First-principles data

PET-OMat-S (machine-learned potential) run on InGa7Sb8 (indium gallium antimonide) [Pmm2], neutral Li_i center, 32-atom cell, μi = μi(pure element) finished: formation energy = -0.48 eV